Computed values

- hcp Ag [P63/mmc], started as hcp: WC density of states within about 0.2 eV of the Fermi level 0.286 states/eV per atom, mean Fermi velocity 13.39 10⁵ m/s
- MoWB2 [I41md], on the lattice of MoCrB2: DFT-PBE density of states within about 0.2 eV of the Fermi level 0.287 states/eV per atom
- titanium niobium molybdenum nitride (TiNb₂MoN₄) [P-3m1], -1.5% biaxial (0001) strain at constant perpendicular cell length: AM05 density of states within about 0.2 eV of the Fermi level 0.380 states/eV per atom
- IrCuAl intermetallic [F-43m]: RPBE density of states within about 0.2 eV of the Fermi level 0.475 states/eV per atom, mean Fermi velocity 4.762 10⁵ m/s
- NbWMo₂ intermetallic [Cmm2], [100] axis strained uniaxially by -3%: DFT (r2SCAN) density of states within about 0.2 eV of the Fermi level 0.447 states/eV per atom, mean Fermi velocity 7.414 10⁵ m/s
- tin zirconium sulfide (SnZrS₂) [R-3m]: DFT (LDA) density of states within about 0.2 eV of the Fermi level 0.548 states/eV per atom, mean Fermi velocity 5.654 10⁵ m/s
- chromium nickel selenide (CrNiSe₂) [P-3m1], at 7.5 gigapascals: AM05 density of states within about 0.2 eV of the Fermi level 0.612 states/eV per atom, mean Fermi velocity 3.301 10⁵ m/s, spin polarisation near the Fermi level 54.70 %, largest spin moment on one atom 2.474 μB
- copper tin fluoride (CuSnF₆) [R-3]: WC (remark: doubtful: a missing or small moment may come from starting with too little spin, or none) density of states within about 0.2 eV of the Fermi level 0.879 states/eV per atom, largest spin moment on one atom 0.000 μB
- copper zirconium phosphide (Cu₂ZrP₂) [P-3m1], +2.4% uniaxial deformation along [0001], cell otherwise fixed: PBEsol+SOC density of states within about 0.2 eV of the Fermi level 0.156 states/eV per atom
- Zn2CdPb [F-43m]: DFT-PBE (remark: doubtful) density of states within about 0.2 eV of the Fermi level 0.381 states/eV per atom
- PtNi₃GeSi₃ [Pm], ε_biax = -1.2% in the (010) plane: DFT-PBEsol density of states within about 0.2 eV of the Fermi level 0.297 states/eV per atom, energy relative to the unstrained cell 2.451 meV/atom, mean in-plane stress, positive in tension -2.591 GPa
- Si₅CGe₄ [I-4m2], +2% biaxial (001) strain at constant perpendicular cell length: DFT-PBE (remark: doubtful) density of states within about 0.2 eV of the Fermi level 0.069 states/eV per atom
- NbWSSe₃ [P3m1]: GFN1-xTB (tight binding) (remark: doubtful: it relaxed to a cell whose proportions differ from the given one's by over 8%) density of states within about 0.2 eV of the Fermi level 0.799 states/eV per atom
- Ni₂PdIn₃ intermetallic [Cmmm], +3% biaxial (001) strain at constant perpendicular cell length: LDA (VWN) density of states within about 0.2 eV of the Fermi level 0.560 states/eV per atom
- ZrMoGeSi₃ [Amm2], [100] axis strained uniaxially by -1.5%: DFT-PBE density of states within about 0.2 eV of the Fermi level 0.394 states/eV per atom
- VNb₂GeSi₅ [I4mm], at 3 gigapascals: WC density of states within about 0.2 eV of the Fermi level 0.345 states/eV per atom
- Ga₂SbP₂As [Imm2]: SCAN density of states within about 0.2 eV of the Fermi level 0.119 states/eV per atom
- PtNiAl2 [Pmn21], -1% biaxial strain in the (100) plane: DFT-PBE density of states within about 0.2 eV of the Fermi level 0.346 states/eV per atom, energy relative to the unstrained cell 1.646 meV/atom, mean in-plane stress, positive in tension -2.092 GPa
- barium vanadium selenide (BaVSe₃) [P6₃/mmc], spins antiparallel between neighbouring (0001) planes: DFT (LDA) density of states within about 0.2 eV of the Fermi level 0.906 states/eV per atom, largest spin moment on one atom 0.645 μB
- GaSbBr [P-3m1]: r2SCAN+rVV10 density of states within about 0.2 eV of the Fermi level 0.397 states/eV per atom
- Sn7Si3 [Imm2], -2% biaxial strain in the (001) plane: DFT-PBEsol density of states within about 0.2 eV of the Fermi level 0.500 states/eV per atom, energy relative to the unstrained cell 3.689 meV/atom, mean in-plane stress, positive in tension -1.313 GPa
- mercury germanide (Hg₂Ge) [Fm-3m]: DFT (r2SCAN) density of states within about 0.2 eV of the Fermi level 0.360 states/eV per atom, mean Fermi velocity 9.533 10⁵ m/s
- GaVCSn [P3m1]: DFT-PBE density of states within about 0.2 eV of the Fermi level 0.604 states/eV per atom, mean Fermi velocity 2.634 10⁵ m/s, spin polarisation near the Fermi level 11.79 %, largest spin moment on one atom 0.219 μB
- zirconium titanium nitride (ZrTi₂N₃) [Immm], ε_biax = +1% in the (010) plane: AM05 density of states within about 0.2 eV of the Fermi level 0.422 states/eV per atom
- VW intermetallic [Cmmm]: WC density of states within about 0.2 eV of the Fermi level 0.903 states/eV per atom, mean Fermi velocity 4.938 10⁵ m/s
- barium strontium bismuth antimonide (BaSrBi₂Sb₂) [Cm], with the lattice vectors of BaCaBi₂Sb₂: DFT-PBE density of states within about 0.2 eV of the Fermi level 0.502 states/eV per atom
- Nb₂AsP [Imm2], ε_biax = +2% in the (001) plane: RPBE (remark: doubtful) density of states within about 0.2 eV of the Fermi level 0.201 states/eV per atom
- PdPt₃Ge₂Si₂ [Pm], ε_biax = +2.4% in the (001) plane: DFT-PBEsol density of states within about 0.2 eV of the Fermi level 0.259 states/eV per atom
- cubic sodium tungsten bronze (NaWO₃): r2SCAN+D3(BJ) density of states within about 0.2 eV of the Fermi level 0.195 states/eV per atom
- zirconium titanium vanadium silicide (ZrTi₂VSi₄) [Pmmm], shear strain of +4.5% between the [100] and [010] directions: DFT-PBEsol density of states within about 0.2 eV of the Fermi level 0.576 states/eV per atom, energy relative to the unstrained cell 7.231 meV/atom, shear stress 3.479 GPa
- lithium bismuth hydride (Li₄BiH₄) [I4/m]: optB88-vdW density of states within about 0.2 eV of the Fermi level 0.204 states/eV per atom
- fcc Cu: DFT (r2SCAN) density of states within about 0.2 eV of the Fermi level 0.286 states/eV per atom, mean Fermi velocity 11.62 10⁵ m/s